First-principles data

- monoclinic Ag5In3O4 (space group C2/m), on the lattice of In3Na5O4: TPSS density of states N(E) averaged over approximately EF ± 0.4 eV 0.263 states/eV per atom